At the rev-vdW-DF2 level, the band of the N-C stretch of CH3 bonded to N (mixed with the C-C stretch of CH3 bonded to C; N-C stretch of CH2 bonded to C and N; 2 modes per cell) at the reacting site after the step N-H* + Hf(NEtMe)4 → N-Hf(NEtMe)3* + HNEtMe on 2×1-reconstructed (100) face of silicon with each row consisting of identically oriented NH2–Si–Si–H dimers (A_cell = 1.2 nm²) (remark: the product may have lower forms) shows a mean length of the stretching bonds of 1.455 Å. At the rev-vdW-DF2 level, the band of the symmetric Hf-O stretch of O bonded to C and Hf (one mode per cell) at the reacting site after the step O-Hf(OMe)3* → O-HfH(OMe)2* + H2C=O (earlier: Hf(OMe)4 monomer binds at O-H and loses OMe as MeOH) on (101) surface of α-cristobalite SiO2 with 4.9 Q³ silanols/nm² (A_cell = 1.6 nm²) (remark: the product may have lower forms) shows a mean length of the stretching bonds of 1.984 Å. According to GGA-PBEsol, the band of the C-H stretch of CH3 bonded to N (one mode per cell) at the reacting site before the step N-Hf(NH2)(NEtMe)2* + NH3 → N-Hf(NH2)2(NEtMe)* + HNEtMe (earlier: Hf(NEtMe)4 binds at N-H and loses NEtMe as HNEtMe, then NH3 replaces the grafted group's NEtMe with NH2, releasing HNEtMe) on NH2/NH-terminated β-Si3N4(0001) (6.0 NH2 nm⁻², 6.0 NH nm⁻²) (A_cell = 1.5 nm²) has a mean length of the stretching bonds of 1.104 Å. At the r2SCAN+rVV10 level, the band of the C-H stretch of CH bonded to two C and two Ru (one mode per cell) at the reacting site after the step RuCp2 → Ru(C5H5)* + C5H5* on adsorbate-free Ru(0001) (A_cell = 1.0 nm²) (remark: the product may have lower forms) shows a mean length of the stretching bonds of 1.088 Å and a Cartesian force constant between the bond's two atoms (along the bond) of 31.7 eV/Å². At the GGA-PBEsol level, the band of the W-F stretch of F bonded to W (the highest in wavenumber of 3 such; one mode per cell) at the reacting site before the step O-WF5* + H2O → O-WF4(OH)* + HF (earlier: WF6 binds at O-H and loses F as HF) on amorphous InGaZnO4 with a surface OH density of 6.9 nm⁻² (A_cell = 1.2 nm²) (remark: one small patch, and a learned potential made the glass) shows a mean length of the stretching bonds of 1.867 Å. According to GGA-PBEsol, the band of the Ge-H stretch of GeH bonded to three Ge (one mode per cell) beside the reacting site before the step PH3(g) → PH2* + H* (at two bonded surface atoms (bare Ge and bare Ge)) on H-terminated Ge(110) (apart from the reaction site) (A_cell = 1.4 nm²) has a mean length of the stretching bonds of 1.558 Å. According to GGA-PBEsol, the band of the Al-F stretch of F bonded to Al and Mo (mixed with the Mo-F stretch of F bonded to Mo; the higher in wavenumber of 2 such; one mode per cell) at the reacting site after the step MoF6 → MoF5* + F* on adsorbate-free Al(111) (A_cell = 1.1 nm²) (remark: the product may have lower forms) has a mean length of the stretching bonds of 1.778 Å. At the GGA-PBEsol level, the band of the symmetric N-C stretch of CH3 bonded to N (one mode per cell) at the reacting site after the step SiMe3(NMe2) → SiMe3* + NMe2* on adsorbate-free Mo(110) (A_cell = 1.1 nm²) (remark: the product may have lower forms) shows a mean length of the stretching bonds of 1.462 Å. At the r2SCAN+rVV10 level, the band of the symmetric Hf-N stretch of NH2 bonded to Hf (one mode per cell) at the reacting site before the step N-H* + N-Hf(NH2)3* → (N)2Hf(NH2)2* + NH3 (earlier: HfCl4 binds at N-H and loses Cl as HCl, then NH3 replaces the grafted group's Cl with NH2, releasing HCl (three times)) on AlN(10-10) with all Al on-top sites singly occupied by NH2 and all N on-top sites by H (A_cell = 0.9 nm²) shows a mean length of the stretching bonds of 2.062 Å, a Cartesian force constant between the bond's two atoms (along the bond) of 16.0 eV/Å² and a share of the named motion in the band of 71 %. At the r2SCAN+rVV10 level, the band of the symmetric Mo-F stretch of F bonded to Mo (one mode per cell) at the reacting site before the step O-MoF5* + H2O → O-MoF4(OH)* + HF (earlier: MoF6 binds at O-H and loses F as HF) on hydroxylated m-HfO2(-111) with 2.3 terminal and 2.3 bridging OH groups per nm² (A_cell = 1.3 nm²) (remark: other bonds also changed, which the equation doesn't show) shows a mean length of the stretching bonds of 1.845 Å and a Cartesian force constant between the bond's two atoms (along the bond) of 24.1 eV/Å². According to r2SCAN+rVV10, the band of the Si-H stretch of SiH bonded to two Ge and Si (one mode per cell) at the reacting site after the step PH3(g) → PH2* + H* (at the two atoms of one dimer (bare Si and bare Si)) on clean Si0.25Ge0.75(001)-2×1 (2.5 nm² cell) (remark: the product may have lower forms) has a mean length of the stretching bonds of 1.491 Å and a Cartesian force constant between the bond's two atoms (along the bond) of 16.3 eV/Å². At the r2SCAN+rVV10 level, the band of the Mo-Cl stretch of Cl bonded to Mo and W (one mode per cell) at the reacting site after the step MoCl4* → MoCl3* + Cl* (earlier: MoCl5 dissociates at its bond to Cl) on adsorbate-free W(110) (A_cell = 1.1 nm²) (remark: the product may have lower forms) shows a mean length of the stretching bonds of 2.387 Å, a Cartesian force constant between the bond's two atoms (along the bond) of 7.6 eV/Å² and a share of the named motion in the band of 72 %.